Computed values

At the level of a mean-field microkinetic model on RPBE//rev-vdW-DF2 (worse than guessing on published processes), the [Cu(Me-amd)]2 + Zn(C$_{2}$H$_{5}$)$_{2}$ thermal ALD process for Cu on Cu(111) (doses: 10 Pa for 2 s then 100 Pa for 10 s, with 5 s purges, Me-amd: N,N'-dimethylacetamidinate) (remark: this model missed its lab check; the precursor already loosens a ligand as it lands; the model has no sink for the precursor's carbon, so any that stays limits growth; no growth of Cu; that may be false, as this functional puts deposition too far uphill) shows a net GPC (Cu, 100 °C) of 0.00 atoms/nm², a net GPC (Cu, 200 °C) of 0.00 atoms/nm², a net GPC (Cu, 300 °C) of 0.00 atoms/nm² and a net GPC (Cu, 400 °C) of 0.12 atoms/nm².